Computed values

r²SCAN run on hexagonal MgKAsO4 [P63, No. 173], (0001) slab finished: surface energy σ = 0.62 J/m^2
phonons alone in r2SCAN, at 300 K run on Tb2MgCu6Al9 [P6/mmm] finished: electron λ_mfp (300 K, r2SCAN) = 16.9 nm